Calculated properties

With r²SCAN, we obtain for NiMn2Te4 (Fd-3m) a magnetization M of 0.89 μB per atom.

Calculations on Co₂VGe (cobalt vanadium germanide) (Fm3̄m, #225) with r²SCAN yield a magnetization M of 0.75 μB per atom.

Calculations on CuSO₄ (P2₁/m, #11) with r²SCAN+rVV10 yield a magnetization M of 0.00 μB per atom.

With r²SCAN, we obtain for MgNi₂IrC (magnesium nickel iridium carbide) (P4/mmm, #123) a magnetization M of 0.00 μB per atom.